Computed values

Compound  Symmetry  Theory  K_0 [GPa]
HfB4O8  C2/c  r²SCAN  176
NbCa4O4  I4/mmm  r²SCAN  121
Os2ThP2  P4/nmm  r²SCAN+rVV10  229
GaCuGeTe4  I-4  r²SCAN+rVV10  37
VPbO4  C2/c  r²SCAN+U  57
GaNiPt2  Fmmm  r²SCAN  211
Mg2RhAuSb2  I-42d  r²SCAN+rVV10  94
CoFeSc  Imma  r²SCAN  130
Ca2SrSiO5  P21/c  r²SCAN  70
NiSrO3  Pnma  r²SCAN+rVV10  102
CuRh4MnBa4  P2/m  r²SCAN  19
Sr2Ru3O8  C2/m  r²SCAN+rVV10  131